Computed values

amorphous HfO$_2$ with a surface OH density of 6.7 nm⁻², C atom (in CHF2; bonded to H and 2 F, and to O of the surface) of reacted CF2 (turned into CHF2 (with H from the slab, on Hf and O)), adsorbed at an areal density of 0.84/nm² | r²SCAN ΔSCF on r²SCAN+rVV10 geometries (remark: its lab check passed, but had no case like this; one small patch, and a learned potential made the glass; other products may be lower) | binding energy E$_b$ of the carbon 1s level with respect to the vacuum level of the surface without adsorbates (calibrated to one measured line): 295.07 eV